Simulation summary

| formula | space group | case | method | remark | result |
|---|---|---|---|---|---|
| WHfSTe3 | P3m1 | - | optB88-vdW | - | density of states N(E) averaged over approximately EF ± 0.2 eV 0.250 states/eV per atom |
| Mn1 Ti3 | Pm-3m, #221 | - | DFT (PBEsol) | - | density of states N(E) averaged over approximately EF ± 0.2 eV 1.666 states/eV per atom; ⟨vF⟩ 2.869 10⁵ m/s; near-EF spin polarization -0.83 %; largest single-site spin moment (m_max) 2.190 μ_B |
| Cd1 Sb2 Zn2 | P-42m, #111 | - | DFT (PBEsol) | doubtful | density of states N(E) averaged over approximately EF ± 0.2 eV 0.223 states/eV per atom |
| TaW2Mo | P2/m | +2.25% biaxial strain in the (001) plane, other dimensions held | DFT (PBEsol) | - | density of states N(E) averaged over approximately EF ± 0.2 eV 0.404 states/eV per atom; ⟨vF⟩ 7.147 10⁵ m/s; strain energy per atom 30.38 meV per atom; average in-plane stress (tensile positive) 12.97 GPa |
| beta-titanium | - | - | r2SCAN meta-GGA | - | density of states N(E) averaged over approximately EF ± 0.2 eV 2.211 states/eV per atom; ⟨vF⟩ 2.960 10⁵ m/s |
| Pd5CoSi2Ge | Amm2 | - | DFT-LDA | - | density of states N(E) averaged over approximately EF ± 0.2 eV 0.448 states/eV per atom |
| Al2 Co1 Ni2 | I4/mmm, #139 | - | DFT (PBE) | - | density of states N(E) averaged over approximately EF ± 0.2 eV 0.524 states/eV per atom; ħω_p (directional average) 4.426 eV; unscreened plasma energy in the basal plane 4.531 eV; free-carrier plasma energy in the c direction 4.210 eV; direction-averaged ρλ 11.32 10⁻¹⁶ Ω m²; ρλ figure of merit for basal-plane transport 10.53 10⁻¹⁶ Ω m² |
| Al3 Cu1 Ir1 Pt1 | P4mm, #99 | - | MS2 | - | density of states N(E) averaged over approximately EF ± 0.2 eV 0.309 states/eV per atom |
| Al1 Cu3 Zn2 | P4/mmm, #123 | - | DFT (PBE) | - | density of states N(E) averaged over approximately EF ± 0.2 eV 0.236 states/eV per atom |
| Ag1 Au2 In2 | P3m1, #156 | - | PBE+D3(BJ) | doubtful | density of states N(E) averaged over approximately EF ± 0.2 eV 0.333 states/eV per atom |
| Ag1 Al2 Cu1 | Cm, #8 | +1.6% strain applied along the [001] axis | DFT (PBE) | - | density of states N(E) averaged over approximately EF ± 0.2 eV 0.335 states/eV per atom; ⟨vF⟩ 9.725 10⁵ m/s; strain energy per atom 0.991 meV per atom; σ_uniaxial (tensile > 0) 1.068 GPa |
| As3 B1 In2 | P3m1, #156 | in the Ga2BAs3 lattice | DFT (PBEsol) | - | density of states N(E) averaged over approximately EF ± 0.2 eV 0.107 states/eV per atom |